Calculated properties

tetragonal HoAgTe₂ (P4̄2₁m) | HSEsol (remark: 4f levels left out) | theoretical band gap 1.4 eV
Cs₂AgBiCl₆ double perovskite(111) surface | r2SCAN+rVV10 | surface energy 0.3 J/m²
monoclinic ordered AgAlTe₁.₅S₀.₅ (C2) | r2SCAN+rVV10 | volume 28 Å³ per atom
cubic Al₄BiAs₃ (P4̄3m) | r2SCAN+rVV10 | bulk modulus 68 GPa